Computed values

When orthorhombic W2MoO9 in Cmmm (shear strain of +0.75% between the [100] and [010] directions) is calculated with PW91, the energy relative to the unstrained structure is 0.682 meV per atom and the τ_shear is 2.069 GPa.
When BaMgOTe in R3m is calculated with SevenNet-l3i5+D3(BJ) (machine-learned potential), the volume is 23.8 Å³ per atom.